Relaxed structures from a DFT study of the etch step (*N)2(*NH)Si(CH3) + HCl(g) → (*N)2(*NH)SiCl + CH4(g) (HCl replacing CH3) on β-Si3N4(0001) with 6.0 NH2 and 6.0 NH per nm²

They can include metastable forms, forms that only their symmetry keeps from distorting, and reference structures, such as a clean host or a free molecule. Many lattices were held, and may come from another functional. Learned potentials proposed many of the starting structures, and made any amorphous part.

A slab (1 C, 1 Cl, 47 H, 68 N and 45 Si atoms), relaxed in r2SCAN+rVV10 with the first 60 atoms held:
162
Lattice="13.1581 0 0 -6.5791 11.3953 0 0 0 25" pbc="T T F"
H 10.907 0.976 6
H 6.859 1.361 6
H 1.971 1.461 6
H 4.328 4.775 6
H 0.28 5.159 6
H 8.55 5.26 6
H -2.251 8.573 6
H 6.859 8.958 6
H 1.971 9.058 6
H 4.546 1.866 6.36
H -0.657 2.727 6.36
H 9.269 3.005 6.359
H -2.033 5.664 6.36
H 5.922 6.525 6.36
H 2.689 6.803 6.359
H 4.546 9.463 6.36
H -0.657 10.323 6.36
H -3.89 10.602 6.359
N 8.772 0 7.197
Si 10.487 0.212 7.197
Si 7.731 1.379 7.197
Si 1.52 2.207 7.197
N -0.203 2.392 7.197
N 4.609 2.426 7.197
N 8.752 2.779 7.197
N 2.193 3.798 7.197
Si 3.908 4.011 7.197
Si 1.152 5.177 7.197
Si 8.099 6.006 7.197
N -1.97 6.225 7.197
N 6.376 6.191 7.197
N 2.173 6.577 7.197
N -4.386 7.597 7.197
Si -2.672 7.809 7.197
Si 7.731 8.975 7.197
Si 1.52 9.804 7.197
N -0.203 9.989 7.197
N 4.609 10.023 7.197
N -4.406 10.375 7.197
N 4.386 0 8.649
N 10.985 1.02 8.649
N 1.97 1.372 8.649
N 6.783 1.406 8.649
Si 5.059 1.591 8.649
Si -1.152 2.42 8.649
Si 9.251 3.586 8.649
N -2.193 3.799 8.649
N 4.406 4.818 8.649
N 0.203 5.205 8.649
N 8.549 5.171 8.649
Si -1.52 5.389 8.649
Si 5.427 6.218 8.649
Si 2.672 7.384 8.649
N 4.386 7.597 8.649
N -2.173 8.617 8.649
N 1.97 8.969 8.649
N 6.782 9.003 8.649
Si 5.059 9.188 8.649
Si -1.152 10.017 8.649
Si -3.908 11.183 8.649
Si 10.496 0.2 10.102
Si 7.742 1.388 10.099
Si 1.506 2.208 10.101
N -0.219 2.389 10.097
N 4.616 2.415 10.095
N 8.759 2.792 10.094
N 2.191 3.799 10.127
Si 3.911 4.002 10.1
Si 1.158 5.189 10.101
Si 8.085 6.006 10.102
N -1.963 6.211 10.094
N 6.36 6.189 10.095
N 2.18 6.59 10.094
N -4.387 7.596 10.131
Si -2.666 7.796 10.101
Si 7.737 8.986 10.102
Si 1.507 9.804 10.102
N -0.219 9.989 10.094
N 4.618 10.01 10.094
N -4.398 10.388 10.092
N 2.196 11.394 10.13
Si 5.079 1.584 11.547
N 10.991 1.001 11.558
N 1.958 1.374 11.553
N 6.797 1.408 11.551
Si -1.161 2.407 11.561
Si 9.246 3.602 11.555
N -2.193 3.798 11.65
N 4.405 4.805 11.553
N 0.214 5.218 11.553
N 8.531 5.175 11.556
Si -1.505 5.386 11.557
Si 5.416 6.206 11.557
Si 2.666 7.398 11.556
N 4.385 7.596 11.647
N -2.169 8.6 11.554
N 1.95 8.971 11.555
N 6.793 9.016 11.555
Si 5.074 9.184 11.556
Si -1.164 10.003 11.554
Si -3.911 11.195 11.553
N 4.388 0 11.651
N -0.157 2.423 12.947
N 4.584 2.47 12.923
N 8.749 2.725 12.936
N 6.418 6.213 12.94
N -2.017 6.254 12.937
N 2.169 6.523 12.937
N -0.159 10.011 12.937
N 4.556 10.047 12.937
N -4.406 10.321 12.93
Si 10.472 0.225 13.02
Si 7.726 1.361 13.012
Si 1.541 2.196 13.023
Si 3.895 4.031 13.017
Si 1.145 5.156 13.014
Si 8.115 6.008 13.02
Si -2.686 7.826 13.017
Si 7.721 8.964 13.019
Si 1.535 9.8 13.019
N 2.197 3.795 13.158
N 8.768 7.599 13.181
N 2.187 11.39 13.18
H 9.511 2.666 13.614
H -0.478 3.137 13.605
H -2.441 5.621 13.618
H 2.922 6.486 13.625
H 6.082 6.895 13.622
H 4.138 9.411 13.618
H -3.675 10.293 13.639
H -0.514 10.67 13.629
H 4.442 1.858 13.716
N 10.898 1.144 14.413
N 6.732 1.317 14.437
N 4.329 4.908 14.437
N 0.144 5.069 14.417
N 8.685 5.177 14.423
N -2.242 8.726 14.427
N 6.717 8.894 14.425
N 2.094 8.97 14.425
H 11.862 1.426 14.519
H 6.042 9.639 14.545
C 1.939 1.325 14.64
H 8.396 4.217 14.553
H 5.301 5.132 14.595
H -0.531 5.805 14.568
H 1.779 8.02 14.567
H -1.255 8.901 14.564
H 2.939 0.897 14.74
H 6.227 2.167 14.653
H 1.23 0.512 14.823
H 10.499 0.844 15.292
H 7.244 1.006 15.254
H 3.855 4.626 15.284
H 0.61 4.8 15.273
H 8.629 5.706 15.283
H -2.674 8.392 15.279
H 7.219 8.712 15.284
H 2.065 9.507 15.281
H 1.848 2.103 15.412
H 0.383 1.532 16.539
Cl -0.459 1.974 17.403

A slab (1 C, 1 Cl, 47 H, 68 N and 45 Si atoms), relaxed in r2SCAN+rVV10 with the first 60 atoms held:
162
Lattice="13.1581 0 0 -6.5791 11.3953 0 0 0 25" pbc="T T F"
H 10.907 0.976 6
H 6.859 1.361 6
H 1.971 1.461 6
H 4.328 4.775 6
H 0.28 5.159 6
H 8.55 5.26 6
H -2.251 8.573 6
H 6.859 8.958 6
H 1.971 9.058 6
H 4.546 1.866 6.36
H -0.657 2.727 6.36
H 9.269 3.005 6.359
H -2.033 5.664 6.36
H 5.922 6.525 6.36
H 2.689 6.803 6.359
H 4.546 9.463 6.36
H -0.657 10.323 6.36
H -3.89 10.602 6.359
N 8.772 0 7.197
Si 10.487 0.212 7.197
Si 7.731 1.379 7.197
Si 1.52 2.207 7.197
N -0.203 2.392 7.197
N 4.609 2.426 7.197
N 8.752 2.779 7.197
N 2.193 3.798 7.197
Si 3.908 4.011 7.197
Si 1.152 5.177 7.197
Si 8.099 6.006 7.197
N -1.97 6.225 7.197
N 6.376 6.191 7.197
N 2.173 6.577 7.197
N -4.386 7.597 7.197
Si -2.672 7.809 7.197
Si 7.731 8.975 7.197
Si 1.52 9.804 7.197
N -0.203 9.989 7.197
N 4.609 10.023 7.197
N -4.406 10.375 7.197
N 4.386 0 8.649
N 10.985 1.02 8.649
N 1.97 1.372 8.649
N 6.783 1.406 8.649
Si 5.059 1.591 8.649
Si -1.152 2.42 8.649
Si 9.251 3.586 8.649
N -2.193 3.799 8.649
N 4.406 4.818 8.649
N 0.203 5.205 8.649
N 8.549 5.171 8.649
Si -1.52 5.389 8.649
Si 5.427 6.218 8.649
Si 2.672 7.384 8.649
N 4.386 7.597 8.649
N -2.173 8.617 8.649
N 1.97 8.969 8.649
N 6.782 9.003 8.649
Si 5.059 9.188 8.649
Si -1.152 10.017 8.649
Si -3.908 11.183 8.649
N 8.772 0 10.119
Si 10.491 0.199 10.104
Si 7.742 1.389 10.099
Si 1.506 2.217 10.081
N -0.22 2.382 10.107
N 4.61 2.416 10.095
N 8.76 2.795 10.096
N 2.189 3.8 10.127
Si 3.911 4.007 10.102
Si 1.155 5.196 10.109
Si 8.084 6.005 10.104
N -1.957 6.207 10.099
N 6.359 6.187 10.094
N 2.181 6.591 10.09
N -4.386 7.595 10.125
Si -2.665 7.792 10.101
Si 7.736 8.982 10.102
Si 1.506 9.806 10.1
N -0.22 9.989 10.093
N 4.619 10.013 10.092
N -4.405 10.392 10.091
N 1.982 1.386 11.544
Si 5.083 1.589 11.546
Si 2.674 7.407 11.546
N 1.952 8.975 11.548
Si -3.904 11.182 11.548
N 4.388 0.001 11.647
N 10.974 0.997 11.562
N 6.797 1.404 11.551
Si -1.179 2.391 11.566
Si 9.245 3.606 11.561
N 4.388 4.819 11.551
N 0.225 5.209 11.569
N 8.533 5.178 11.557
Si -1.495 5.383 11.567
Si 5.413 6.212 11.556
N 4.391 7.606 11.638
N -2.181 8.605 11.551
N 6.796 9.022 11.554
Si 5.077 9.192 11.556
Si -1.164 10 11.552
N -2.188 3.792 11.662
Si 1.518 2.297 12.905
N 4.591 2.484 12.914
N 8.738 2.732 12.938
N 6.416 6.208 12.939
N -2.02 6.26 12.933
N 2.179 6.535 12.915
N -0.163 9.998 12.933
N 4.572 10.057 12.937
N -4.415 10.341 12.938
Si 10.469 0.224 13.042
Si 7.73 1.357 13.01
N -0.153 2.352 12.956
Si 3.914 4.048 13.031
Si 8.115 6.013 13.024
Si -2.691 7.826 13.016
Si 7.713 8.972 13.025
Si 1.534 9.791 13.02
Si 1.133 5.202 13.067
N 2.198 3.808 13.178
N 8.762 7.609 13.173
N 2.177 11.381 13.156
H 9.503 2.669 13.615
H -2.401 5.632 13.64
H 6.072 6.88 13.626
H 4.208 9.42 13.645
H -3.66 10.27 13.621
H 2.872 6.583 13.658
H -0.551 10.6 13.655
H 4.818 1.992 13.771
H -0.546 2.799 13.787
H 2.865 1.19 13.883
N 8.688 5.195 14.425
N -2.256 8.732 14.426
N 6.72 8.901 14.432
N 2.078 8.97 14.432
N 10.812 1.115 14.453
N 6.745 1.354 14.45
N 4.331 4.877 14.463
N 0.282 5.274 14.52
H 8.439 4.23 14.579
H -0.488 5.918 14.61
H 1.717 8.051 14.645
H -1.268 8.858 14.601
H 6.103 9.682 14.612
H 5.276 5.156 14.669
C 2.249 1.343 14.789
H 6.479 2.267 14.801
H 11.71 1.381 14.851
H 1.233 1.845 14.926
H 2.056 0.34 15.162
H 7.163 0.831 15.21
H 10.151 0.993 15.208
H 0.2 4.481 15.16
H 3.74 4.775 15.275
H 8.715 5.724 15.285
H -2.725 8.418 15.267
H 7.214 8.636 15.275
H 2.166 9.536 15.266
H 2.868 1.95 15.451
Cl -0.165 2.594 16.254

A slab (1 C, 1 Cl, 47 H, 68 N and 45 Si atoms), relaxed in r2SCAN+rVV10 with the first 60 atoms held:
162
Lattice="13.1581 0 0 -6.5791 11.3953 0 0 0 25" pbc="T T F"
H 10.907 0.976 6
H 6.859 1.361 6
H 1.971 1.461 6
H 4.328 4.775 6
H 0.28 5.159 6
H 8.55 5.26 6
H -2.251 8.573 6
H 6.859 8.958 6
H 1.971 9.058 6
H 4.546 1.866 6.36
H -0.657 2.727 6.36
H 9.269 3.005 6.359
H -2.033 5.664 6.36
H 5.922 6.525 6.36
H 2.689 6.803 6.359
H 4.546 9.463 6.36
H -0.657 10.323 6.36
H -3.89 10.602 6.359
N 8.772 0 7.197
Si 10.487 0.212 7.197
Si 7.731 1.379 7.197
Si 1.52 2.207 7.197
N -0.203 2.392 7.197
N 4.609 2.426 7.197
N 8.752 2.779 7.197
N 2.193 3.798 7.197
Si 3.908 4.011 7.197
Si 1.152 5.177 7.197
Si 8.099 6.006 7.197
N -1.97 6.225 7.197
N 6.376 6.191 7.197
N 2.173 6.577 7.197
N -4.386 7.597 7.197
Si -2.672 7.809 7.197
Si 7.731 8.975 7.197
Si 1.52 9.804 7.197
N -0.203 9.989 7.197
N 4.609 10.023 7.197
N -4.406 10.375 7.197
N 4.386 0 8.649
N 10.985 1.02 8.649
N 1.97 1.372 8.649
N 6.783 1.406 8.649
Si 5.059 1.591 8.649
Si -1.152 2.42 8.649
Si 9.251 3.586 8.649
N -2.193 3.799 8.649
N 4.406 4.818 8.649
N 0.203 5.205 8.649
N 8.549 5.171 8.649
Si -1.52 5.389 8.649
Si 5.427 6.218 8.649
Si 2.672 7.384 8.649
N 4.386 7.597 8.649
N -2.173 8.617 8.649
N 1.97 8.969 8.649
N 6.782 9.003 8.649
Si 5.059 9.188 8.649
Si -1.152 10.017 8.649
Si -3.908 11.183 8.649
N 8.772 -0.001 10.127
Si 10.493 0.198 10.101
Si 7.74 1.389 10.101
Si 1.508 2.211 10.097
N -0.218 2.387 10.097
N 4.615 2.413 10.095
N 8.76 2.792 10.093
N 2.192 3.8 10.129
Si 3.913 4.001 10.1
Si 1.158 5.192 10.1
Si 8.086 6.007 10.102
N -1.964 6.21 10.093
N 6.36 6.189 10.094
N 2.181 6.592 10.095
N -4.385 7.597 10.132
Si -2.665 7.797 10.102
Si 7.737 8.985 10.102
Si 1.505 9.805 10.102
N -0.22 9.989 10.095
N 4.618 10.01 10.094
N -4.404 10.393 10.093
N 4.386 0 11.649
N 10.989 1 11.557
N 1.962 1.38 11.562
N 6.796 1.417 11.554
Si 5.078 1.584 11.552
Si -1.169 2.405 11.554
Si 9.246 3.603 11.554
N -2.192 3.797 11.646
N 4.409 4.804 11.552
N 0.212 5.22 11.552
N 8.531 5.174 11.555
Si -1.507 5.388 11.556
Si 5.417 6.208 11.556
Si 2.667 7.403 11.556
N 4.384 7.596 11.646
N -2.169 8.598 11.555
N 1.951 8.975 11.555
N 6.792 9.004 11.551
Si 5.075 9.182 11.555
Si -1.165 10.002 11.557
Si -3.911 11.189 11.557
N -0.162 2.415 12.943
N 4.565 2.461 12.928
N 8.755 2.726 12.934
N 6.417 6.21 12.941
N -2.017 6.254 12.936
N 2.167 6.532 12.938
N -0.157 10.015 12.937
N 4.564 10.049 12.934
N -4.418 10.312 12.917
Si 10.477 0.224 13.022
Si 7.727 1.365 13.016
Si 1.522 2.248 12.981
Si 3.899 4.033 13.015
Si 1.136 5.174 13.015
Si 8.114 6.004 13.02
Si -2.687 7.827 13.022
Si 7.718 8.956 13.017
Si 1.537 9.806 13.02
N 2.192 3.811 13.143
N 8.771 0 13.183
N 8.768 7.592 13.18
H 9.511 2.683 13.619
H -0.504 3.088 13.631
H -2.431 5.621 13.622
H 2.918 6.49 13.629
H 6.083 6.895 13.622
H 4.168 9.415 13.628
H -0.509 10.676 13.63
H 4.315 1.839 13.69
H -3.748 10.37 13.68
N 10.918 1.126 14.428
N 6.73 1.31 14.426
N 4.319 4.916 14.434
N 0.145 5.071 14.421
N 8.679 5.171 14.425
N -2.241 8.718 14.429
N 6.716 8.882 14.424
N 2.096 8.977 14.428
H 11.902 1.292 14.591
H 6.139 2.106 14.622
H 8.369 4.219 14.563
H 5.295 5.137 14.58
H -0.521 5.812 14.593
H 1.776 8.03 14.578
H -1.261 8.911 14.582
H 6.09 9.664 14.566
Cl 2.021 1.325 14.807
H 10.455 0.825 15.276
H 7.206 1 15.264
H 3.875 4.586 15.281
H 0.62 4.779 15.265
H 8.626 5.708 15.28
H -2.704 8.441 15.284
H 7.235 8.686 15.271
H 2.066 9.52 15.281
H -1.987 11.141 15.993
H -0.559 10.525 16.854
C -1.478 11.106 16.955
H 5.343 0.724 17.277
H -2.123 10.636 17.697

A slab (1 C, 1 Cl, 47 H, 68 N and 45 Si atoms), relaxed in r2SCAN+rVV10 with the first 60 atoms held:
162
Lattice="13.1581 0 0 -6.5791 11.3953 0 0 0 25" pbc="T T F"
H 10.907 0.976 6
H 6.859 1.361 6
H 1.971 1.461 6
H 4.328 4.775 6
H 0.28 5.159 6
H 8.55 5.26 6
H -2.251 8.573 6
H 6.859 8.958 6
H 1.971 9.058 6
H 4.546 1.866 6.36
H -0.657 2.727 6.36
H 9.269 3.005 6.359
H -2.033 5.664 6.36
H 5.922 6.525 6.36
H 2.689 6.803 6.359
H 4.546 9.463 6.36
H -0.657 10.323 6.36
H -3.89 10.602 6.359
N 8.772 0 7.197
Si 10.487 0.212 7.197
Si 7.731 1.379 7.197
Si 1.52 2.207 7.197
N -0.203 2.392 7.197
N 4.609 2.426 7.197
N 8.752 2.779 7.197
N 2.193 3.798 7.197
Si 3.908 4.011 7.197
Si 1.152 5.177 7.197
Si 8.099 6.006 7.197
N -1.97 6.225 7.197
N 6.376 6.191 7.197
N 2.173 6.577 7.197
N -4.386 7.597 7.197
Si -2.672 7.809 7.197
Si 7.731 8.975 7.197
Si 1.52 9.804 7.197
N -0.203 9.989 7.197
N 4.609 10.023 7.197
N -4.406 10.375 7.197
N 4.386 0 8.649
N 10.985 1.02 8.649
N 1.97 1.372 8.649
N 6.783 1.406 8.649
Si 5.059 1.591 8.649
Si -1.152 2.42 8.649
Si 9.251 3.586 8.649
N -2.193 3.799 8.649
N 4.406 4.818 8.649
N 0.203 5.205 8.649
N 8.549 5.171 8.649
Si -1.52 5.389 8.649
Si 5.427 6.218 8.649
Si 2.672 7.384 8.649
N 4.386 7.597 8.649
N -2.173 8.617 8.649
N 1.97 8.969 8.649
N 6.782 9.003 8.649
Si 5.059 9.188 8.649
Si -1.152 10.017 8.649
Si -3.908 11.183 8.649
Si 10.495 0.199 10.102
Si 7.741 1.387 10.099
Si 1.506 2.208 10.103
N -0.219 2.389 10.095
N 4.616 2.414 10.095
N 8.758 2.792 10.094
N 2.192 3.798 10.129
Si 3.911 4.001 10.101
Si 1.158 5.189 10.101
Si 8.084 6.006 10.102
N -1.962 6.212 10.094
N 6.359 6.188 10.095
N 2.181 6.59 10.094
N -4.386 7.597 10.131
Si -2.665 7.797 10.101
Si 7.738 8.987 10.102
Si 1.507 9.803 10.102
N -0.218 9.989 10.094
N 4.619 10.01 10.094
N -4.398 10.389 10.092
N 2.195 11.393 10.131
Si 5.08 1.583 11.548
N 4.388 -0.001 11.649
N 10.99 1.002 11.557
N 1.954 1.374 11.558
N 6.797 1.41 11.553
Si -1.166 2.41 11.555
Si 9.244 3.603 11.554
N 10.963 3.8 11.644
N 4.407 4.802 11.555
N 0.215 5.218 11.555
N 8.529 5.175 11.556
Si -1.505 5.387 11.556
Si 5.416 6.205 11.557
Si 2.668 7.398 11.555
N 4.386 7.596 11.647
N -2.167 8.598 11.554
N 1.951 8.971 11.555
N 6.795 9.017 11.556
Si 5.076 9.184 11.556
Si -1.163 10.002 11.555
Si -3.911 11.195 11.554
N -0.165 2.435 12.938
N 4.578 2.463 12.926
N 8.752 2.724 12.935
N 6.419 6.216 12.94
N -2.017 6.252 12.937
N 2.175 6.52 12.936
N -0.158 10.013 12.937
N 4.557 10.047 12.936
N -4.397 10.315 12.927
Si 10.474 0.226 13.02
Si 7.727 1.361 13.013
Si 1.529 2.2 13.026
Si 3.895 4.028 13.02
Si 1.147 5.157 13.016
Si 8.115 6.007 13.02
Si -2.684 7.825 13.018
Si 7.724 8.962 13.02
Si 1.536 9.801 13.019
N 2.196 3.793 13.171
N 8.771 7.596 13.182
N 2.189 11.39 13.182
H 9.511 2.669 13.617
H -0.492 3.137 13.605
H -2.443 5.619 13.616
H 2.931 6.48 13.621
H 6.086 6.905 13.617
H 4.136 9.412 13.615
H -3.665 10.289 13.636
H -0.511 10.673 13.629
H 4.411 1.845 13.71
N 10.909 1.138 14.42
N 6.732 1.316 14.437
N 4.338 4.912 14.432
N 0.147 5.083 14.422
N 8.683 5.175 14.422
N -2.239 8.725 14.427
N 6.721 8.892 14.422
N 2.097 8.968 14.423
H 11.883 1.391 14.515
H 1.231 0.396 14.65
C 1.843 1.303 14.645
H 6.211 2.159 14.642
H 8.389 4.217 14.554
H 5.311 5.145 14.57
H -0.532 5.821 14.554
H 1.786 8.017 14.563
H -1.254 8.904 14.567
H 6.034 9.62 14.556
H 2.869 1.005 14.874
H 10.543 0.778 15.293
H 7.248 1.023 15.258
H 3.885 4.625 15.289
H 0.634 4.866 15.281
H 8.628 5.705 15.282
H -2.679 8.401 15.279
H 7.201 8.679 15.287
H 2.069 9.503 15.281
H 1.51 2.001 15.426
H 0.537 0.239 16.399
Cl 6.369 11.208 17.359

A slab (1 C, 1 Cl, 47 H, 68 N and 45 Si atoms), relaxed in r2SCAN+rVV10 with the first 60 atoms held:
162
Lattice="13.1581 0 0 -6.5791 11.3953 0 0 0 25" pbc="T T F"
H 10.907 0.976 6
H 6.859 1.361 6
H 1.971 1.461 6
H 4.328 4.775 6
H 0.28 5.159 6
H 8.55 5.26 6
H -2.251 8.573 6
H 6.859 8.958 6
H 1.971 9.058 6
H 4.546 1.866 6.36
H -0.657 2.727 6.36
H 9.269 3.005 6.359
H -2.033 5.664 6.36
H 5.922 6.525 6.36
H 2.689 6.803 6.359
H 4.546 9.463 6.36
H -0.657 10.323 6.36
H -3.89 10.602 6.359
N 8.772 0 7.197
Si 10.487 0.212 7.197
Si 7.731 1.379 7.197
Si 1.52 2.207 7.197
N -0.203 2.392 7.197
N 4.609 2.426 7.197
N 8.752 2.779 7.197
N 2.193 3.798 7.197
Si 3.908 4.011 7.197
Si 1.152 5.177 7.197
Si 8.099 6.006 7.197
N -1.97 6.225 7.197
N 6.376 6.191 7.197
N 2.173 6.577 7.197
N -4.386 7.597 7.197
Si -2.672 7.809 7.197
Si 7.731 8.975 7.197
Si 1.52 9.804 7.197
N -0.203 9.989 7.197
N 4.609 10.023 7.197
N -4.406 10.375 7.197
N 4.386 0 8.649
N 10.985 1.02 8.649
N 1.97 1.372 8.649
N 6.783 1.406 8.649
Si 5.059 1.591 8.649
Si -1.152 2.42 8.649
Si 9.251 3.586 8.649
N -2.193 3.799 8.649
N 4.406 4.818 8.649
N 0.203 5.205 8.649
N 8.549 5.171 8.649
Si -1.52 5.389 8.649
Si 5.427 6.218 8.649
Si 2.672 7.384 8.649
N 4.386 7.597 8.649
N -2.173 8.617 8.649
N 1.97 8.969 8.649
N 6.782 9.003 8.649
Si 5.059 9.188 8.649
Si -1.152 10.017 8.649
Si -3.908 11.183 8.649
Si 10.496 0.199 10.102
Si 7.741 1.387 10.099
Si 1.506 2.207 10.103
N -0.219 2.389 10.096
N 4.616 2.414 10.095
N 8.759 2.792 10.094
N 2.192 3.798 10.129
Si 3.911 4.001 10.101
Si 1.158 5.189 10.101
Si 8.085 6.006 10.102
N -1.962 6.212 10.094
N 6.36 6.189 10.095
N 2.181 6.59 10.094
N -4.386 7.597 10.131
Si -2.665 7.797 10.101
Si 7.738 8.987 10.102
Si 1.507 9.804 10.102
N -0.218 9.989 10.094
N 4.619 10.01 10.094
N -4.398 10.389 10.092
N 2.196 11.394 10.13
Si 5.08 1.583 11.548
N 4.389 0 11.649
N 10.99 1.002 11.558
N 1.955 1.374 11.558
N 6.798 1.41 11.552
Si -1.165 2.41 11.557
Si 9.245 3.603 11.555
N -2.195 3.8 11.645
N 4.406 4.802 11.555
N 0.215 5.218 11.555
N 8.53 5.175 11.556
Si -1.505 5.387 11.556
Si 5.416 6.205 11.556
Si 2.668 7.399 11.555
N 4.386 7.596 11.646
N -2.167 8.598 11.554
N 1.951 8.971 11.555
N 6.795 9.017 11.555
Si 5.076 9.183 11.556
Si -1.163 10.002 11.554
Si -3.91 11.195 11.553
N -0.164 2.432 12.941
N 4.579 2.465 12.925
N 8.752 2.724 12.936
N 6.419 6.216 12.94
N -2.017 6.253 12.938
N 2.174 6.521 12.936
N -0.158 10.012 12.936
N 4.557 10.047 12.936
N -4.397 10.315 12.926
Si 10.475 0.225 13.021
Si 7.727 1.36 13.013
Si 1.531 2.2 13.026
Si 3.895 4.029 13.02
Si 1.147 5.157 13.016
Si 8.115 6.008 13.02
Si -2.684 7.826 13.018
Si 7.724 8.962 13.019
Si 1.537 9.801 13.019
N 2.196 3.794 13.17
N 8.77 7.597 13.181
N 2.189 11.39 13.182
H 9.51 2.67 13.618
H -0.49 3.135 13.606
H -2.443 5.62 13.617
H 2.929 6.482 13.622
H 6.086 6.905 13.617
H 4.138 9.412 13.617
H -3.664 10.29 13.635
H -0.513 10.67 13.63
H 4.417 1.847 13.71
N 10.909 1.134 14.423
N 6.731 1.317 14.437
N 4.338 4.912 14.432
N 0.146 5.084 14.421
N 8.683 5.176 14.423
N -2.242 8.728 14.425
N 6.721 8.894 14.421
N 2.097 8.969 14.424
H 11.883 1.387 14.521
C 1.857 1.306 14.644
H 6.214 2.161 14.643
H 8.389 4.218 14.554
H 5.311 5.145 14.571
H -0.531 5.823 14.554
H 1.784 8.018 14.565
H -1.256 8.903 14.569
H 6.034 9.623 14.552
H 1.265 0.386 14.653
H 2.89 1.029 14.871
H 10.536 0.778 15.294
H 7.245 1.019 15.258
H 3.885 4.625 15.289
H 0.633 4.864 15.28
H 8.624 5.706 15.282
H -2.687 8.411 15.277
H 7.201 8.688 15.288
H 2.07 9.504 15.281
H 1.516 1.999 15.427
H 0.541 0.237 16.376
Cl 6.465 11.144 17.372

A slab (1 C, 1 Cl, 47 H, 68 N and 45 Si atoms), relaxed in r2SCAN+rVV10 with the first 60 atoms held:
162
Lattice="13.1581 0 0 -6.5791 11.3953 0 0 0 25" pbc="T T F"
H 10.907 0.976 6
H 6.859 1.361 6
H 1.971 1.461 6
H 4.328 4.775 6
H 0.28 5.159 6
H 8.55 5.26 6
H -2.251 8.573 6
H 6.859 8.958 6
H 1.971 9.058 6
H 4.546 1.866 6.36
H -0.657 2.727 6.36
H 9.269 3.005 6.359
H -2.033 5.664 6.36
H 5.922 6.525 6.36
H 2.689 6.803 6.359
H 4.546 9.463 6.36
H -0.657 10.323 6.36
H -3.89 10.602 6.359
N 8.772 0 7.197
Si 10.487 0.212 7.197
Si 7.731 1.379 7.197
Si 1.52 2.207 7.197
N -0.203 2.392 7.197
N 4.609 2.426 7.197
N 8.752 2.779 7.197
N 2.193 3.798 7.197
Si 3.908 4.011 7.197
Si 1.152 5.177 7.197
Si 8.099 6.006 7.197
N -1.97 6.225 7.197
N 6.376 6.191 7.197
N 2.173 6.577 7.197
N -4.386 7.597 7.197
Si -2.672 7.809 7.197
Si 7.731 8.975 7.197
Si 1.52 9.804 7.197
N -0.203 9.989 7.197
N 4.609 10.023 7.197
N -4.406 10.375 7.197
N 4.386 0 8.649
N 10.985 1.02 8.649
N 1.97 1.372 8.649
N 6.783 1.406 8.649
Si 5.059 1.591 8.649
Si -1.152 2.42 8.649
Si 9.251 3.586 8.649
N -2.193 3.799 8.649
N 4.406 4.818 8.649
N 0.203 5.205 8.649
N 8.549 5.171 8.649
Si -1.52 5.389 8.649
Si 5.427 6.218 8.649
Si 2.672 7.384 8.649
N 4.386 7.597 8.649
N -2.173 8.617 8.649
N 1.97 8.969 8.649
N 6.782 9.003 8.649
Si 5.059 9.188 8.649
Si -1.152 10.017 8.649
Si -3.908 11.183 8.649
N 8.772 0 10.119
Si 10.491 0.199 10.104
Si 7.742 1.389 10.099
Si 1.505 2.218 10.079
N -0.22 2.382 10.108
N 4.61 2.416 10.095
N 8.76 2.795 10.096
N 2.188 3.801 10.129
Si 3.911 4.008 10.102
Si 1.154 5.196 10.11
Si 8.084 6.005 10.103
N -1.957 6.207 10.099
N 6.359 6.187 10.094
N 2.181 6.591 10.091
N -4.386 7.595 10.126
Si -2.665 7.792 10.101
Si 7.736 8.982 10.102
Si 1.506 9.807 10.1
N -0.22 9.99 10.093
N 4.62 10.014 10.092
N -4.406 10.393 10.092
N 1.984 1.388 11.542
Si 5.083 1.589 11.546
Si 2.675 7.408 11.545
N 1.952 8.976 11.548
Si -3.904 11.182 11.549
N 4.388 0.002 11.648
N 10.974 0.996 11.564
N 6.796 1.404 11.55
Si -1.181 2.39 11.567
Si 9.244 3.606 11.561
N 4.388 4.819 11.551
N 0.225 5.209 11.57
N 8.533 5.179 11.558
Si -1.495 5.384 11.568
Si 5.414 6.212 11.556
N 4.392 7.606 11.637
N -2.182 8.607 11.551
N 6.796 9.022 11.554
Si 5.077 9.193 11.557
Si -1.164 10 11.552
N -2.188 3.793 11.663
Si 1.516 2.306 12.893
N 4.589 2.484 12.914
N 8.738 2.732 12.939
N 6.416 6.208 12.939
N -2.02 6.262 12.932
N 2.182 6.536 12.914
N -0.163 9.998 12.933
N 4.572 10.057 12.937
N -4.418 10.346 12.94
Si 10.468 0.223 13.044
Si 7.73 1.357 13.01
N -0.152 2.352 12.958
Si 3.915 4.048 13.031
Si 8.115 6.014 13.025
Si -2.691 7.828 13.017
Si 7.712 8.974 13.026
Si 1.533 9.791 13.02
Si 1.133 5.207 13.068
N 2.197 3.81 13.179
N 8.761 7.61 13.173
N 2.176 11.381 13.156
H 9.502 2.668 13.616
H -2.398 5.633 13.642
H 6.071 6.881 13.627
H 4.213 9.42 13.647
H -3.664 10.275 13.625
H 2.873 6.587 13.658
H -0.551 10.601 13.654
H 4.803 1.986 13.77
H -0.542 2.792 13.796
H 2.837 1.177 13.903
N 6.743 1.351 14.449
N 8.688 5.197 14.425
N -2.257 8.733 14.426
N 6.72 8.901 14.434
N 2.076 8.969 14.432
N 10.809 1.112 14.455
N 4.328 4.876 14.465
N 0.289 5.287 14.525
H 8.442 4.231 14.579
H -0.476 5.938 14.613
H 1.714 8.049 14.643
H -1.269 8.86 14.6
H 6.11 9.686 14.621
H 5.271 5.158 14.674
C 2.257 1.347 14.829
H 6.47 2.263 14.798
H 11.701 1.392 14.858
H 1.24 1.832 14.938
H 2.085 0.348 15.227
H 7.162 0.832 15.211
H 10.141 1 15.206
H 0.189 4.49 15.159
H 3.731 4.781 15.273
H 8.721 5.725 15.284
H -2.724 8.416 15.268
H 7.217 8.63 15.273
H 2.158 9.534 15.267
H 2.886 1.973 15.462
Cl -0.216 2.635 16.255
